We ran rSCAN on BaCaBi2O4I2 [Amm2, orthorhombic] (remark: doubtful: it includes the strain energy of another functional's geometry) and found that its energy of mixing from CaBiO2I and BaBiO2I in the Cmcm structure is 12.23 meV/atom.